Q: What does CCSD(T)//ωB97X-D3(BJ) give for the electron-induced heterolysis WF₃(OH) → WF₃⁺ + OH⁻ in the gas phase (remark: not checked against measurements; a ground state's spin is unsure)?
A: The reaction threshold energy from thermochemistry at 0 K is 11.33 eV.

Q: What does r2SCAN-D4//ωB97X-D3(BJ) give for the gas-phase reaction Ni(tmeda)Cl₂ + Si₂H₆ → NiH(tmeda)Cl + SiH₃SiH₂Cl (tmeda: tetramethylethylenediamine) (remark: not checked against measurements; the saddle lies below the separated products)?
A: The enthalpic barrier at 298 K from infinitely separated reactants along the triplet reaction path is 66.6 kJ/mol.

Q: What does transition-state theory with Eckart tunneling on ωB97M-V//ωB97X-D3(BJ) give for the gas-phase oxygen transfer MoCp2 + N2O → MoOCp2 + N2 (remark: this method missed its lab check on rates; spin-contaminated; needs a change of spin, so may be far slower; overstated, as the saddle lies below the reactants)?
A: The log10 per-collision reaction probability (singlet PES, HPL, 100 °C) is -1.0, the log10 per-collision reaction probability (singlet PES, HPL, 200 °C) is -1.9, the log10 per-collision reaction probability (singlet PES, HPL, 300 °C) is -2.5 and the log10 per-collision reaction probability (singlet PES, HPL, 400 °C) is -2.8.

Q: What does r2SCAN ΔSCF on r2SCAN+rVV10 geometries give for a surface Ru atom (bonded to 9 Ru, and to O of the adsorbate; 1.2 Å below the adsorbate-free surface's top heavy atom) beside intact adsorbed tBuCOOH on Ru(0001), with a quarter layer of O in hcp hollows (2×2) (coverage 0.99 per nm²) (remark: its lab check passed, but had no case like this)?
A: The Ru 3d5/2 BE (vs. EF, one-point calibration to experiment) is 279.76 eV, the ΔEB(Ru 3d5/2) relative to the substrate line is -0.24 eV, the Ru 3d5/2 XPS shift due to initial-state effects, measured from the substrate's own peak is -0.19 eV and the ΔBE_final(Ru 3d5/2) vs. substrate peak is -0.05 eV.

Task: estimate the DFT (r2SCAN) result for wurtzite GaN co-doped with Ca (25% of cation sites) and Ge (25% of cation sites) (zero stress, one Ga₂₄Ca₁₂Ge₁₂N₄₈ special quasirandom structure (SQS)) (remark: not checked against measurements).
Answer: static dielectric constant perpendicular to c at fixed strain 11.88 and εzz (static, z ∥ c) at constant strain 12.21

Task: estimate the rev-vdW-DF2//r2SCAN+rVV10 result for (ethylcyclopentadienyl)(pyrrolyl)ruthenium adsorbed on a full inhibitor layer of bis(dimethylamino)dimethylsilane (bound by SiMe2(NMe2)2 + H* → SiC4H12N* + C2H7N; 0.7 per nm²) on methylated amorphous SiO₂ as a model for SiOCH, with 2.8 Si–CH₃ nm⁻² and 1.4 OH nm⁻² (simulation cell cross-section 1.45 nm²) (remark: not checked against measurements; one patch of a glass that a learned potential made; the slab may have a lower form).
Answer: molecular adsorption energy (negative if bound) -0.64 eV

Q: What does LDA on r2SCAN+rVV10 geometries give for a free-standing (010) slab of nonpolar orthorhombic (Pbcn) Hf₀.₅Zr₀.₅O₂ with 5 cation layers (bare slab with cations ordered in alternating Hf and Zr planes, Miller indices for a 4.9 × 5.7 × 5.2 Å cell) (remark: not checked against measurements)?
A: The γ_surf (mean of both faces) is 1.51 J m⁻², the ΔE vs. bulk monoclinic (P21/c) is 679.7 meV per cation, the ΔE_bulk of the parent phase relative to the m-phase (P21/c) is 194.4 meV per cation and the absolute electrostatic potential energy difference between the vacuum regions on either side of the slab is 0.20 eV.

Task: estimate the hybrid DFT (HSE06) result for Y adatom defect on a suspended 1T-SnS₂ monolayer (remark: depends on the cell's size; not checked against measurements).
Answer: binding energy of the free neutral atom to the sheet (positive if bound) 5.57 eV

Q: What does B2GP-PLYP-D3(BJ)//ωB97X-D3(BJ) give for gaseous Ti(OH)3⁻ (singlet, anion of: trihydroxotitanium)?
A: The electronic energy of the triplet state with respect to the singlet state is 0.24 eV.

Q: What does hybrid DFT (HSE06) give for t-phase Hf₀.₅Zr₀.₅O₂ (space group P42/nmc) with 25 cation% Ce (zero stress, one Hf₁₂Zr₁₂Ce₈O₆₄ special quasirandom structure (SQS)) (remark: not checked against measurements; the tetragonal cell is distorted, and is tetragonal only on average)?
A: The smallest of the three pseudocubic lattice parameters is 5.162 Å, the bpc (apc ≤ bpc ≤ cpc) is 5.163 Å and the longest pseudocubic lattice parameter is 5.288 Å.

Q: What does optB88-vdW//rev-vdW-DF2 give for the reaction SiCl3I* → SiCl2I* + Cl* on Si-terminated hexagonal MoSi2(10-11) (remark: the same calculation in rev-vdW-DF2 missed its lab check; the surface itself rearranges)?
A: The intrinsic activation energy of the surface step, from the adsorbed reactant is 0.84 eV and the transition-state energy relative to the gas-phase reactant is 0.18 eV.

Q: What does LDA on r2SCAN+rVV10 geometries give for C_N substitutional defect at the 180° DW on (101̄0) in wz-AlN (zigzag IDB* held planar during migration, -2% biaxial strain normal to the polar axis, one defect in charge state -1 per 92 Å² of boundary) (remark: not checked against measurements)?
A: The total barrier to moving the same area of domain wall with no defect present is 3.702 eV.

Q: What does r2SCAN with HSE06 band edges + a polaron self-interaction correction give for a nickel interstitial in cubic strontium titanium oxide (under the most favourable growth conditions for the dopant, Δμ_Ni = 0 eV relative to the elemental phase) (remark: a lower state may be missing; not checked against measurements)?
A: The E_f(q = +1, EF = E_VBM) is 0.44 eV.

Q: What does DFT (LDA) give for perovskite SrTiO3 with 1 Zn for Ti and 2 Ta for Ti in 4 formula units (lowest arrangement found, stress-free, space group P-1, pseudocubic axes a ≤ b ≤ c) (remark: not checked against measurements; functionals disagree on whether it's polar; omits the quantum motion that keeps real SrTiO3 non-polar; includes local shifts around the defects)?
A: The polarization P from ionic displacements and formal charges is 0.0 μC/cm².

Task: estimate the r2SCAN+rVV10 on rescaled rev-vdW-DF2 geometries result for F in place of one Cu atom 3.6 Å below the Cu(100) surface (remark: the same calculation in rev-vdW-DF2 missed its lab check on pure metals).
Answer: substitutional formation energy E_f (μ_F from gaseous HF minus 1/2 H₂, μ_Cu from bulk solid Cu) 1.94 eV and segregation energy E_seg with respect to the same type of site at a depth of 5.4 Å (negative if this site is favoured) 0.06 eV

Q: What does ωB97M-V/SMD//B3LYP-D4 give for the second transition state in the aqueous cleavage of the Si-N bond of Si(NH2)3-NHSi(CH3)3 (a cluster model of SiCN) by acid hydrolysis with H3O⁺ (3 further explicit waters, etchant at 1 mol/L, associative path; at this point: H transfer)?
A: The Si–N(leaving group) Wiberg bond index is 0.69, the IAO-derived charge of the silicon center is 1.71 e and the intrinsic atomic orbital (IAO) charge of the departing nitrogen is -1.15 e.

Q: What does ωB97M-V//ωB97X-D3(BJ) give for gaseous NHCl2 (name: dichloroamine)?
A: The change in cation energy upon geometry optimization from the neutral structure is -0.85 eV.

Task: estimate the r2SCAN+rVV10 result for a surface W atom (bonded to 10 W, and to Si of the adsorbate; level with the adsorbate-free surface's top heavy atom) beside reacted SiMe3Cl (split into C3H9Si (on W) and Cl (on W)) on bare (110)-oriented tungsten surface (θ = 0.88 nm⁻²) (remark: other products may be lower).
Answer: minimum W–W bond length 2.67 Å, longest W–W bond 3.20 Å and d(W–Si_ads) 2.63 Å

Q: What does LAK ΔSCF on r2SCAN geometries give for a Zn atom (neighbours O at 1.89, 1.95, 1.95 and 2.27 Å; nearest metal Ga at 2.85 Å) in amorphous InGaZnO4 of low density (5.24 g/cm³) (defect-free, quenched sample 7) (remark: not checked against measurements; a learned potential made the glass)?
A: The Zn 2p chemical shift in binding energy, referenced to the average of all Zn sites in the defect-free film is 0.66 eV.

Q: What does r2SCAN+rVV10+SOC give for F on N's site in free-standing monolayer h-BN (remark: the conduction band edge is a weakly bound state; such values missed their lab check)?
A: The double donor level (2+/+) below Ec is 5.81 eV, the donor level (+/0) below Ec is 5.57 eV and the acceptor level (0/-) below Ec is 0.37 eV.

Q: What does r2SCAN molecular dynamics give for one impact of a neutral 25 eV Ar atom on Br-passivated 2×1 Si(100) surface with each dimer atom capped by a single Br (incident along the normal, aimed at a point 0.1 Å from the highest Si atom, on a line that passes 0.77 Å from Br 2.1 Å above the top and 0.10 Å from Si at the top, slab at 0 K, depths below the host's highest atom, negative above it) (remark: one trajectory, not a mean)?
A: The potential energy gained by the system at time 150.3 fs is 11.54 eV and the potential energy gained by the system at time 570.3 fs is 9.62 eV.

Task: estimate the B3LYP-D4/C-PCM result for the transition state in the aqueous oxidation of the Si-H bond of SiH(SiH3)2-H (a cluster model of silicon) by H2O2 with H3O⁺ (3 further explicit waters, etchant at 1 mol/L, its parts already together, one-step oxidation; at this point: Si-O forms, H-O forms, Si-H breaks, O-O breaks and 2 H transfers).
Answer: Si–H distance to the leaving group 1.579 Å, magnitude of the unstable-mode frequency 802 cm-1, incipient Si–O bond length 2.901 Å and bond angle between the attacking and departing groups 14 deg

Q: What does HSE06 on r2SCAN geometries give for an O atom (bonded to 2 In and 1 Ga; to 2 In and 2 Ga without the defect; 2.41 Å from the defect) at an O vacancy holding one H (charge +1; as H on metal; the missing O was bonded to 1 In and 2 Ga; nearest metals Ga at 1.7 Å, Ga at 1.9 Å, In at 2.2 Å, Ga at 3.4 Å and In at 3.4 Å) in amorphous In-Ga-Zn-O (In:Ga:Zn = 1:4:1) (remark: such values missed their lab check; a learned potential made the glass)?
A: The ¹⁷O quadrupolar coupling constant C_Q is 4.76 MHz.

Task: estimate the harmonic transition-state theory on optB88-vdW//rev-vdW-DF2 result for Br atom transfer from adsorbed SiBrCH₃ to the Si-terminated NbSi₂(101̄2) surface, leaving SiCH₃* (remark: the same calculation in rev-vdW-DF2 missed its lab check on barriers; the saddle has no imaginary mode on a rigid slab; the surface itself rearranges).
Answer: log10 of the forward rate coefficient in s⁻¹ at 200 °C 12.0, log10 of the forward rate coefficient in s⁻¹ at 300 °C 12.0, log10 of the forward rate coefficient in s⁻¹ at 400 °C 12.1 and log10 of the site-normalized backward rate constant in s⁻¹ at unit coverages, 300 °C 4.6

Q: What does RPBE give for near-interfacial V_O in an amorphous Al₂O₃/InGaZn₄O₇ bilayer, both layers amorphous (0.2 Å into the amorphous Al2O3 from interface 1, total charge 0, reaction: the O vacancy + H2 → 2 H on its cations) (remark: one path at one site in one model; not checked against measurements)?
A: The Ea,fwd is 0.87 eV, the energy of the transition state relative to the final state is 1.12 eV and the energy difference between final and initial states, E_f − Ei is -0.25 eV.

Q: What does HSE06+rVV10 on r2SCAN+rVV10 geometries give for lone Co atom on a one-layer-thick, defect-free h-BN membrane without a substrate (adatom binding site, substrate supercell of 72 atoms)?
A: The highest occupied level relative to vacuum on the atom side is -3.94 eV and the lowest unoccupied level relative to vacuum on the atom side is -1.97 eV.

Task: estimate the r2SCAN+rVV10 on rev-vdW-DF2 geometries result for an ordered monolayer of the carboxylic acid C3H6O2 (R-COOH → RCOO* + H*, R = ethyl, H* on a surface anion) on bare monoclinic HfO2(-111) (remark: this kind of calculation missed its lab check).
Answer: grafting density σ with the lower energy per molecule (tested at 2.29 and 4.58) 2.29 molecules/nm²

Task: estimate the r2SCAN+rVV10 result for bis(ethylcyclopentadienyl)ruthenium adsorbed on a full inhibitor layer of acetic acid (bound by AcOH + OH* → C2H3O2* + H2O; 4.5 per nm²), less one molecule per cell, on hydroxylated monoclinic ZrO2(-111), with 4.5 bridging OH per nm² (1.33 nm² cell) (remark: not checked against measurements).
Answer: molecular adsorption energy (negative if bound) -1.14 eV

Task: estimate the DFT (r2SCAN) result for Au on Zr's site in PbZrO3 (Pbam).
Answer: Bader charge on Au for defect charge state q = +1 1.72 e, Bader charge on Au for defect charge state q = -1 1.21 e and Bader charge on Au for defect charge state q = -3 0.43 e

Q: What does HSE06 on r2SCAN geometries give for the antiphase domain boundary on (110) in cubic GaP (gallium(III) phosphide) (F4̄3m) (laterally shifted from the ideal geometry, under 2% biaxial tension in the fault plane, 28 Å between periodic faults) (remark: not checked against measurements)?
A: The calculated bandgap narrowing is 0.568 eV, the ΔE_VBM (E_VBM minus that of the perfect crystal) is 0.372 eV, the conduction band minimum relative to that of the pristine bulk is -0.197 eV and the calculated band gap of the perfect crystal is 2.118 eV.

Q: What does harmonic transition-state theory on rev-vdW-DF2 give for H atom transfer from adsorbed CNH₂ to the Si-terminated NiSi₂(111) surface, leaving CNH* (remark: this method missed its lab check on barriers)?
A: The log10 of the forward rate coefficient in s⁻¹ at 200 °C is 5.7, the log10 of the forward rate coefficient in s⁻¹ at 300 °C is 6.9, the log10 of the forward rate coefficient in s⁻¹ at 400 °C is 7.8 and the log10 of the site-normalized backward rate constant in s⁻¹ at unit coverages, 300 °C is 4.7.

Q: What does RPBE//rev-vdW-DF2 give for the decomposition of surface-bound N₂ to 2 surface-bound nitrogen atoms on Ir(211) already carrying 11.0 F per nm² (cell cross-section 1.09 nm^2) (remark: not checked against measurements; the layer rearranges into a higher form than its reference, and a lower one may exist)?
A: The reaction energy with each species adsorbed separately is 1.99 eV.